r2SCAN run on aluminum nitride (AlN) [No. 225], -1.6% biaxial strain in the (111) plane finished: lowest zone-centre optic mode frequency (negative when imaginary) = 509.8 cm⁻¹
PET-OMat-S (machine-learned potential) run on AsGa₂AlN₄ [No. 111] finished: lowest zone-centre optic mode frequency (negative when imaginary) = 145.2 cm⁻¹
SevenNet-0 (machine-learned potential) run on CaPbTi₂O₆ [No. 121] finished: lowest zone-centre optic mode frequency (negative when imaginary) = -135.4 cm⁻¹
PBE run on Na4Cl3Br [I4/mmm], +1.5% biaxial strain in the (100) plane, other dimensions held finished: lowest zone-centre optic mode frequency (negative when imaginary) = 70.64 cm⁻¹, mean clamped-ion dielectric constant = 2.544, long-wavelength refractive index n_∞ averaged over polarisation directions = 1.595
PBEsol run on B2 nickel monoaluminide, -1.5% biaxial strain in the (001) plane finished: lowest zone-centre optic mode frequency (negative when imaginary) = 305.6 cm⁻¹
MEAM (force field) run on TiAl [P-6m2], at 4 GPa finished: lowest zone-centre optic mode frequency (negative when imaginary) = 236.6 cm⁻¹
PBE+D3(BJ) run on WSSe [No. 164], +2.4% uniaxial strain along [1-100] finished: lowest zone-centre optic mode frequency (negative when imaginary) = 26.58 cm⁻¹
rVV10 run on protactinium oxytribromide (PaOBr₃) [No. 12], +1.2% shear strain between [100] and [010] finished: lowest zone-centre optic mode frequency (negative when imaginary) = 27.34 cm⁻¹
SevenNet-l3i5 (machine-learned potential) run on Li₄MoFe₃P₄ [No. 38] finished: lowest zone-centre optic mode frequency (negative when imaginary) = 77.82 cm⁻¹
PET-OMat-S (machine-learned potential) run on B₄Al₄N₅P₃ [No. 6] finished: lowest zone-centre optic mode frequency (negative when imaginary) = 89.49 cm⁻¹
EAM (force field) run on Co₃NiCu₂ [No. 8] finished: lowest zone-centre optic mode frequency (negative when imaginary) = 105.5 cm⁻¹
MACE-MPA-0 (machine-learned potential) run on Ti2ScAlO6 [P4/mmm] finished: lowest zone-centre optic mode frequency (negative when imaginary) = -394.5 cm⁻¹
PET-OMAD-S (machine-learned potential) run on ordered Cs₀.₅Rb₀.₅W₂S₆ [No. 216] finished: lowest zone-centre optic mode frequency (negative when imaginary) = -157.8 cm⁻¹
MACE-MPA-0 (machine-learned potential) run on PbSn3O8 [Cmmm] finished: lowest zone-centre optic mode frequency (negative when imaginary) = 84.75 cm⁻¹
SevenNet-0 (machine-learned potential) run on B₂AsSb [No. 156] finished: lowest zone-centre optic mode frequency (negative when imaginary) = 104.4 cm⁻¹
PET-OMAD-S (machine-learned potential) run on Sr₅Ge₃H [No. 140] finished: lowest zone-centre optic mode frequency (negative when imaginary) = 29.10 cm⁻¹
PW91 run on KNaO [No. 216] finished: lowest zone-centre optic mode frequency (negative when imaginary) = 157.0 cm⁻¹
PBE run on AuCuSb₂ [No. 164] finished: lowest zone-centre optic mode frequency (negative when imaginary) = 63.27 cm⁻¹
GFN1-xTB (tight binding) run on In3Ga5P8 [P3m1] finished: lowest zone-centre optic mode frequency (negative when imaginary) = 28.52 cm⁻¹
PBEsol+D3 run on KO4I [I41/a] finished: lowest zone-centre optic mode frequency (negative when imaginary) = 70.60 cm⁻¹
r2SCAN run on WMo₂ [No. 164] finished: lowest zone-centre optic mode frequency (negative when imaginary) = 182.9 cm⁻¹
PBEsol run on TiGeO4 [Cmmm], +0.5% biaxial strain in the (010) plane finished: lowest zone-centre optic mode frequency (negative when imaginary) = 81.34 cm⁻¹
MACE-MPA-0 (machine-learned potential) run on Ni₂InSb [No. 225] finished: lowest zone-centre optic mode frequency (negative when imaginary) = -36.53 cm⁻¹
r2SCAN run on Ga3As2Sb [Imm2] finished: lowest zone-centre optic mode frequency (negative when imaginary) = 65.46 cm⁻¹